Computed values

Q: What does r2SCAN+U+rVV10 give for Cl10Ni2Pd3 (C2/m)?
A: The largest local moment is 1.67 Bohr magnetons, the magnetisation μ0M is 0.00 T and the E(lowest non-FM order) − E(FM) is -6 meV per magnetic atom.